Computed values

| compound | space group | method | remark | result |
|---|---|---|---|---|
| Mg$_{2}$ZnTeO$_{6}$ | R3 | r2SCAN | - | second-order elastic constant C$_{11}$ 271 GPa; second-order elastic constant C$_{12}$ 117 GPa; second-order elastic constant C$_{13}$ 77.7 GPa; second-order elastic constant C$_{33}$ 242 GPa; second-order elastic constant C$_{44}$ 50.2 GPa; second-order elastic constant C$_{14}$ 23.0 GPa |
| RbGd(SO$_{4}$)$_{2}$ | P2/c | r2SCAN | - | mean local plus induced spin moment per Gd atom 7 Bohr magnetons |
| Pd$_{3}$Pt$_{2}$In$_{2}$ | C2/m | r2SCAN | - | volume per atom 16.3 Å³/atom |
| Ho4Zn5Ge6 | Cmc21 | r2SCAN | - | holmium 5d density of states at the Fermi energy per eV per holmium atom 0.11; zinc 3d density of states at the Fermi energy per eV per zinc atom 0.004; germanium 4s density of states at the Fermi energy per eV per germanium atom 0.007; germanium 4p density of states at the Fermi energy per eV per germanium atom 0.082 |
| PbCrNbO6 | P-31c | r²SCAN+U | - | distance to the convex hull 103 meV per atom; density 7.02 g/cm³; formation energy with SOC -2.133 eV per atom |
| V$_{2}$CrNiIr$_{2}$Al$_{2}$ | P$\bar{4}$m2 | r2SCAN | - | bare conduction-electron plasma energy E$_{p}$ 3.15 eV; unscreened plasma energy (minimum over polarisation directions) 2.94 eV; lowest-energy plasmon 19.95 eV; total solar absorptance of an opaque surface 47 %; T$_{vis}$ of a 10 nm film 18 %; width of the hyperbolic frequency range 0.00 eV |
| Ca3Pt2Sb3 | Cmcm | r2SCAN | - | ε$_{1}$ at 633 nm 7.4; imaginary part of the dielectric function at 633 nm 16 |
| Mg$_{2}$Pd$_{7}$Sb$_{2}$ | Imm2 | r2SCAN | - | Fermi-level density of states 0.33 per eV per atom |
| Mn4Co11Ga5 | R-3m | r2SCAN | - | modulus of elasticity in shear 98.2 GPa; modulus of elasticity 250 GPa; Poisson's ratio ν 0.27; density 8.73 g/cm³; inverse volume compressibility 183 GPa; elastic anisotropy index Aᵁ 1.4 |
| VFePd$_{6}$ | P4/mmm | r2SCAN | - | reflectance at 450 nm 67 %; reflectance at 550 nm 63 %; reflectance at 633 nm 66 %; reflectance at 650 nm 67 % |
| Cs$_{2}$PrSmSe$_{4}$ | P2/m | r²SCAN+rVV10 | 4f levels left out | distance to the convex hull 3 meV per atom; density 5.33 g/cm³ |
| LiFeMoO4Cl | P21/m | r²SCAN+U | - | zz component of the Mo electric-field-gradient tensor in its principal axis system -1.57 ×10²¹ V/m²; asymmetry parameter of the electric field gradient at Mo 0.18; magnitude of C$_{Q}$(Mo) 0.836 MHz; highest ν$_{NQR}$(Mo) 0.249 MHz; zz component of the Cl electric-field-gradient tensor in its principal axis system 8.50 ×10²¹ V/m²; asymmetry parameter of the electric field gradient at Cl 0.23 |
| PdV$_{2}$S$_{4}$ | P$\bar{1}$ | r2SCAN | - | volume per atom 17.3 Å³/atom |
| V5W5Si6 | Amm2 | r2SCAN | - | d ln μ/d ln V of the magnetic moment μ 10.9; inverse volume compressibility 247 GPa |
| ordered Sn$_{0.5}$Ge$_{0.5}$S | Pm | r²SCAN+rVV10 shifted to the HSE06 gap | - | calculated offset of the absorption onset above the band gap 0.72 eV; E$_{onset}$ (direct absorption, α = 10/μm) 1.96 eV; α at 589 nm (direct transitions only) 15 per μm; limiting efficiency of a 0.5-micrometre-thick solar cell based on the direct absorption spectrum 6.8 % |
| Ba3SnO | Imma | r²SCAN+rVV10 | - | imaginary part of the interband dielectric function at 0.5 eV 12; imaginary part of the interband dielectric function at 0.75 eV 11; imaginary part of the interband dielectric function at 1 eV 11; imaginary part of the interband dielectric function at 1.25 eV 10; imaginary part of the interband dielectric function at 1.5 eV 10; imaginary part of the interband dielectric function at 2 eV 12 |
| RbSe$_{6}$ | C2/c | r²SCAN+rVV10 | - | shortest Se–Se bond length 2.34 Å; first-neighbor distance r(Rb–Se) 3.43 Å |
| Ta$_{4}$FeRu$_{3}$ | I4/mmm | r2SCAN | - | mean atoms-in-molecules (AIM) basin volume for Ta 13.9 Å³; mean atoms-in-molecules (AIM) basin volume for Fe 13.2 Å³; mean atoms-in-molecules (AIM) basin volume for Ru 18.3 Å³ |
| Sc$_{5}$Fe$_{2}$Au | I4/mcm | r2SCAN | - | magnetic transition temperature (MFA) 972 K; θ$_{CW}$ 972 K; spin-wave bandwidth 340 meV |
| CaCd$_{2}$NpO$_{6}$ | R3 | r²SCAN+U | - | formation energy -2.41 eV per atom |
| lead titanate | Imma | r2SCAN | - | conduction-band density-of-states effective mass 5.6 m0; effective conduction band density of states (300 K) 3.4e+20 cm⁻³; ΔE to next CB 0.00 eV; effective mass of holes 0.53 m0; m*$_{DOS}$,h 1.2 m0; effective density of states for holes at T = 300 K 3.3e+19 cm⁻³ |
| La$_{4}$CuIn$_{12}$ | Im$\bar{3}$m | r2SCAN | - | average QTAIM charge of La 1.27 e; average QTAIM charge of Cu -0.33 e; average QTAIM charge of In -0.40 e |
| KSrBi | Pnma | r²SCAN+rVV10 | - | K 3p orbital occupancy per atom 6.0; centroid of the occupied K 3p PDOS (E$_{VBM}$ = 0) -14.44 eV; Bi 6s orbital occupancy per atom 1.8; centroid of the occupied Bi 6s PDOS (E$_{VBM}$ = 0) -9.16 eV; Bi 6p orbital occupancy per atom 4.9; centroid of the occupied Bi 6p PDOS (E$_{VBM}$ = 0) -0.55 eV |
| CuRu2(P2O7)2 | P-1 | r2SCAN | - | volume magnetization μ$_{0M}$ 0.14 T; DOS spin polarization at E$_{F}$ -100 % |